{"formula": "hydroxylated (111)-oriented slab of bixbyite In2O3 with 3.4 bridged OH groups per nm²", "case": "O atom (in C2H6InO3; bonded to 2 O) of the adsorbed product of the step O-InMe2* + O3 → O-InMe(CH2-OOOH)* (earlier: InMe3 binds at O-H and loses Me as CH4), adsorbed at a surface density of 0.56 × 10¹⁴ per cm²", "xc": "r2SCAN on r2SCAN+rVV10 geometries", "remark": "the product may have lower forms; less sure, as electrons probably drifted into a level that the hole pulls down", "Bader charge on core-ionised O, counting the hole's positive charge [e]": -0.09, "Bader electrons gained by the adsorbate upon core-hole creation (overestimates the charge transfer)": 0.30}
{"formula": "amorphous InGaZnO4 with 6.9 OH per nm²", "case": "surface O atom (bonded to 2 Zn, and to B of the adsorbate; 0.1 Å below the adsorbate-free surface's top heavy atom) beside the adsorbed product of the step O-H* + O-BCl2* → (O)2BCl* + HCl (earlier: BCl3 binds at O-H and loses Cl as HCl), coverage 0.86 per nm²", "xc": "r2SCAN on r2SCAN+rVV10 geometries", "remark": "one small patch, and a learned potential made the glass; the surface is metastable, as it has a lower form; the product may have lower forms", "Bader charge on O in the ground state [e]": -1.46, "Bader charge on core-ionised O, counting the hole's positive charge [e]": -0.87}
{"formula": "monoclinic ZrO2(010) between TiN(001) electrodes with 5.5 more O per nm²", "case": "O atom (bonded to 1 C at 1.30 Å, 1 Ti at 2.08 Å and 1 Zr at 2.18 Å; bonded to the added C; 1.7 Å into the monoclinic ZrO2(010) from the electrode's outer plane) at interstitial C (1.3 Å outside the electrode's outer plane) in a stack", "xc": "DFT-r2SCAN", "remark": "one small model of the interface", "Bader charge on O in the ground state [e]": -1.31, "number of electrons gained by the core-ionized atom in bands within ~1 eV of EF": 0.00}
{"formula": "hexagonal lanthana", "case": "Va(O)–Sr(La) pair, charge state +1, at the O site coordinated by 4 La at 2.37–2.45 Å", "xc": "DFT-r2SCAN", "mean Bader charge per atom for 3 O atoms lying 2.2 Å from the defect center [e]": -1.39, "mean Bader charge per atom for 3 La atoms lying 3.2 Å from the defect center [e]": 2.05, "mean Bader charge per atom for 3 O atoms lying 3.5 Å from the defect center [e]": -1.44, "mean Bader charge per atom for 3 O atoms lying 3.9 Å from the defect center [e]": -1.44, "net Bader charge of one lanthanum atom located 4.0 Å from the centre of the defect [e]": 2.09, "mean Bader charge per atom for 2 La atoms lying 4.7 Å from the defect center [e]": 2.08}
{"formula": "magnesia (MgO)", "case": "Na(Mg)–Ga(Mg) pair, charge 0, atom: O with 1 Ga at 2.00 Å, 4 Mg at 2.02 to 2.20 Å and 1 Na at 2.22 Å, 2.0 Å from the defect", "xc": "DFT-r2SCAN", "ground-state Bader charge of O [e]": -1.56, "Bader charge difference Δq of O (defective minus pristine crystal) [e]": 0.11}
{"formula": "tetragonal stannous oxide", "case": "Y(Sn)–Y(Sn) pair, charge state +2", "xc": "DFT-r2SCAN", "net Bader charge of one oxygen atom located 0.9 Å from the centre of the defect [e]": -1.41, "net Bader charge of one tin atom located 1.7 Å from the centre of the defect [e]": 1.32, "net Bader charge of one oxygen atom located 2.1 Å from the centre of the defect [e]": -1.33, "net Bader charge of one oxygen atom located 3.0 Å from the centre of the defect [e]": -1.31, "net Bader charge of one oxygen atom located 3.1 Å from the centre of the defect [e]": -1.34, "net Bader charge of one oxygen atom located 3.3 Å from the centre of the defect [e]": -1.34}
{"formula": "bare monoclinic-phase HfO2 (-111) substrate", "case": "O atom (bonded to C, and to Hf of the surface; O-C 1.17 Å, O-surface Hf 2.45 Å; one of 2 alike) of intact adsorbed dicobalt hexacarbonyl tert-butylacetylene, adsorbed at a surface density of 0.76 × 10¹⁴ per cm²", "xc": "r2SCAN on r2SCAN+rVV10 geometries", "remark": "at best metastable, as a reacted form is lower", "Bader charge on O in the ground state [e]": -1.23, "full span of initial-state O 1s XPS shifts within the set of like atoms (highest − lowest) [eV]": 0.14}
{"formula": "fluorinated wurtzite ZnO(10-10), with 11.9 F per nm²", "case": "surface O atom (bonded to Mo of the adsorbate; 1.0 Å above the adsorbate-free surface's top heavy atom) beside reacted MoF6 (split into F5MoO (with O from the slab, on Zn) and F (on Zn)), coverage 0.75 per nm²", "xc": "r2SCAN on r2SCAN+rVV10 geometries", "remark": "the surface is metastable, as it has a lower form; other products may be lower", "Bader charge on O in the ground state [e]": -0.68}
{"formula": "bare (111)-oriented rhodium surface", "case": "O atom (in CO; bonded to C; O-C 1.18 Å) of reacted Cr(CO)6 (split into C4CrO4 (on Rh) and 2 × CO (on Rh)), adsorbed at a surface density of 1.01 × 10¹⁴ per cm²", "xc": "r2SCAN on r2SCAN+rVV10 geometries", "remark": "other products may be lower", "Bader charge on O in the ground state [e]": -1.09, "Bader charge on core-ionised O, counting the hole's positive charge [e]": -0.72, "Bader electrons gained by the adsorbate upon core-hole creation (overestimates the charge transfer)": 0.93}
{"formula": "ordered Hf0.5Zr0.5O2", "sg": "Pc", "case": "Va(Hf)–Ta(Hf) pair, polar orthorhombic phase, alternating Hf/Zr (001) layers, charge state -1", "xc": "DFT-r2SCAN", "mean Bader charge per atom for 2 O atoms lying 1.4 Å from the defect center [e]": -1.24, "net Bader charge of one oxygen atom located 2.5 Å from the centre of the defect [e]": -0.77, "net Bader charge of one oxygen atom located 2.7 Å from the centre of the defect [e]": -1.31, "net Bader charge of one oxygen atom located 2.9 Å from the centre of the defect [e]": -1.32, "partial charge q from Bader analysis of one O atom 3.0 Å away from the defect center, the lower in signed value of 2 types there [e]": -1.28, "q_Bader(O) for one atom 3.0 Å from the defect center (higher of 2 distinct values at this distance) [e]": -0.63}
{"formula": "alpha-quartz germania", "sg": "P3121", "case": "H(i)–Hf(Ge) pair, charge +1, atom: O with 1 H at 1.02 Å, 1 Ge at 1.83 Å and 1 Hf at 2.08 Å, 1.0 Å from the defect", "xc": "DFT-r2SCAN", "ground-state Bader charge of O [e]": -1.34, "Bader charge difference Δq of O (defective minus pristine crystal) [e]": -0.08}
{"formula": "hydroxylated α-Al2O3(0001), with 15.3 bridging OH per nm²", "case": "O atom (in C10H14IrO4; bonded to C and Ir; O-C 1.28 Å, O-Ir 2.04 Å) of the adsorbed product of the step O-H* + Ir(acac)3 → O-Ir(acac)2* + Hacac, coverage 0.73 per nm²", "xc": "r2SCAN on r2SCAN+rVV10 geometries", "remark": "the product may have lower forms", "Bader charge on O in the ground state [e]": -1.14, "Bader charge on core-ionised O, counting the hole's positive charge [e]": -0.70, "Bader electrons gained by the adsorbate upon core-hole creation (overestimates the charge transfer)": 0.20}
{"formula": "W(110)-(2×1) with 0.5 ML of O in threefold hollow sites", "case": "O atom (bonded to 3 W of the surface; one of 2 alike) of reacted RuO4 (split into O2Ru (on W) and 2 × O (on W)), adsorbed at a surface density of 0.88 × 10¹⁴ per cm²", "xc": "r2SCAN on r2SCAN+rVV10 geometries", "remark": "other products may be lower", "Bader charge on O in the ground state [e]": -1.07, "Bader charge on core-ionised O, counting the hole's positive charge [e]": -0.74, "Bader electrons gained by the adsorbate upon core-hole creation (overestimates the charge transfer)": 0.69, "full span of initial-state O 1s XPS shifts within the set of like atoms (highest − lowest) [eV]": 0.10}
{"formula": "bare Cu(111)", "case": "O atom (bonded to C and Sn) of intact adsorbed Sn(OMe)4, coverage 1.14 per nm²", "xc": "r2SCAN on r2SCAN+rVV10 geometries", "remark": "partly dissociated, with a bond stretched by over 18%; a charge-transfer final state, so the main line may lie higher", "Bader charge on core-ionised O, counting the hole's positive charge [e]": -0.71, "Bader electrons gained by the adsorbate upon core-hole creation (overestimates the charge transfer)": 0.68}
{"formula": "silicon carbide (SiC)", "sg": "P63mc", "case": "O substituting for Si at the (0001) single Shockley-type stacking fault, (3,1) in Zhdanov notation,, 4H polytype, Zhdanov notation read towards the Si face, charge state 0", "xc": "r2SCAN (VASP)", "net atomic charge of O from Bader analysis, site nearest the fault plane [e]": -0.7, "minimum O–C separation for the site nearest the fault plane [Å]": 1.607, "off-center displacement of O at the site closest to the fault plane [Å]": 0.38, "net atomic charge of O from Bader analysis, far from the fault [e]": -0.7, "shortest nearest-neighbour distance d(O–C) at a site remote from the fault [Å]": 1.610, "distance of the O atom from its ideal site in the bulk-like region far from the fault [Å]": 0.38}
{"formula": "OH-terminated α-cristobalite SiO2(101) bearing 4.9 single Si–OH groups per square nanometer", "case": "surface O atom (bonded to Si, and to V of the adsorbate; 0.4 Å below the adsorbate-free surface's top heavy atom) beside the adsorbed product of the step O-VO(OiPr)2* + H → O-VO(OiPr)(OCMe2)* + H2 (earlier: VO(OiPr)3 binds at O-H and loses OiPr as iPrOH), adsorbed at a surface density of 0.61 × 10¹⁴ per cm²", "xc": "r2SCAN on r2SCAN+rVV10 geometries", "remark": "the product may have lower forms", "Bader charge on O in the ground state [e]": -1.47, "Bader charge on core-ionised O, counting the hole's positive charge [e]": -0.85}
{"formula": "zircon-type ZrSiO4", "case": "Va(Si)–F(O) pair, charge state -3", "xc": "DFT-r2SCAN", "net Bader charge of one oxygen atom located 3.2 Å from the centre of the defect [e]": -1.50, "net Bader charge of one zirconium atom located 3.3 Å from the centre of the defect [e]": 2.71, "net Bader charge of one silicon atom located 3.4 Å from the centre of the defect [e]": 3.18, "net Bader charge of one oxygen atom located 3.5 Å from the centre of the defect [e]": -1.49, "mean Bader charge per atom for 2 O atoms lying 3.7 Å from the defect center [e]": -1.49, "mean Bader charge per atom for 2 Zr atoms lying 3.9 Å from the defect center [e]": 2.67}
{"formula": "monoclinic gallium(III) oxide", "case": "Zn(Ga)–Ti(Ga) pair, charge state 0, at the Ga site coordinated by 6 O at 1.94–2.07 Å", "xc": "DFT-r2SCAN", "mean Bader charge per atom for 2 O atoms lying 3.4 Å from the defect center [e]": -1.31, "net Bader charge of one gallium atom located 4.0 Å from the centre of the defect [e]": 2.00, "net Bader charge of one gallium atom located 4.5 Å from the centre of the defect [e]": 2.00, "net Bader charge of one gallium atom located 4.6 Å from the centre of the defect [e]": 2.00}
{"formula": "bixbyite scandia", "case": "N(O)–Mg(Sc) pair, charge state 0, at the Sc site coordinated by 6 O at 2.08–2.16 Å", "xc": "DFT-r2SCAN", "q_Bader(O) for one atom 3.0 Å from the defect center (higher of 2 distinct values at this distance) [e]": -1.01, "net Bader charge of one oxygen atom located 3.2 Å from the centre of the defect [e]": -1.38, "net Bader charge of one oxygen atom located 3.5 Å from the centre of the defect [e]": -1.42, "net Bader charge of one scandium atom located 3.6 Å from the centre of the defect [e]": 2.07, "net Bader charge of one oxygen atom located 3.9 Å from the centre of the defect [e]": -1.36, "net Bader charge of one oxygen atom located 4.0 Å from the centre of the defect [e]": -1.36}
{"formula": "amorphous SiO2 capacitor with Ru(0001) electrodes and 1.1 excess O atoms per nm²", "case": "O atom (bonded to 1 Si at 1.60 Å and 1 Ti at 1.82 Å with an angle of 155°; bonded to the added Ti; 3.8 Å into the amorphous SiO2 from the electrode's outer plane) at Ti on Si's site (2.6 Å into the amorphous SiO2 from the electrode's outer plane) in a stack", "xc": "DFT-r2SCAN", "remark": "one small model of the interface", "Bader charge on O in the ground state [e]": -1.45, "number of electrons gained by the core-ionized atom in bands within ~1 eV of EF": 0.00}
{"formula": "(3OH + H2O)/AlN(0001) with one adsorbate on each top-layer Al", "case": "surface O atom (bonded to 2 H and Al; donating an H bond to Cl, donating an H bond to O; level with the adsorbate-free surface's top heavy atom) beside intact adsorbed SiCl4, adsorbed at a surface density of 1.00 × 10¹⁴ per cm²", "xc": "r2SCAN on r2SCAN+rVV10 geometries", "remark": "the slab has an unscreened polarization field; the surface is metastable, as it has a lower form; partly dissociated, with a bond stretched by over 18%; a bond of the surface opens", "Bader charge on O in the ground state [e]": -1.45, "Bader charge on core-ionised O, counting the hole's positive charge [e]": -0.90}
{"formula": "Si0.5Ge0.5(100)-(2×1), with one Cl on each dimer atom", "case": "O atom (bonded to Ru, and to Si of the surface; one of 2 alike) of intact adsorbed RuO4, coverage 0.82 per nm²", "xc": "r2SCAN on r2SCAN+rVV10 geometries", "remark": "one random arrangement of the alloy; at best metastable, as a reacted form is lower; a bond of the surface opens; less sure, as electrons probably drifted into a level that the hole pulls down", "Bader charge on core-ionised O, counting the hole's positive charge [e]": -0.77, "Bader electrons gained by the adsorbate upon core-hole creation (overestimates the charge transfer)": 0.31}
{"formula": "hydroxylated anatase TiO2 (001) facet with 4.7 singly coordinated OH groups per nm²", "case": "surface O atom (bonded to H and Ti, and to Ti of the adsorbate; donating an H bond to O; 0.2 Å below the adsorbate-free surface's top heavy atom) beside the adsorbed product of the step O-H* + TiF4 → O-TiF3* + HF, adsorbed at a surface density of 0.78 × 10¹⁴ per cm²", "xc": "r2SCAN on r2SCAN+rVV10 geometries", "remark": "the real surface's full reconstruction is left out; the product may have lower forms", "Bader charge on O in the ground state [e]": -1.26, "Bader charge on core-ionised O, counting the hole's positive charge [e]": -0.82}
{"formula": "monoclinic zirconium dioxide", "sg": "P21/c", "case": "Ta(Zr)–Al(Zr) pair, charge 0, atom: O with 1 Al at 2.02 Å, 1 Ta at 2.05 Å and 1 Zr at 2.15 Å, 2.0 Å from the defect", "xc": "DFT-r2SCAN", "ground-state Bader charge of O [e]": -1.35, "Bader charge difference Δq of O (defective minus pristine crystal) [e]": -0.05}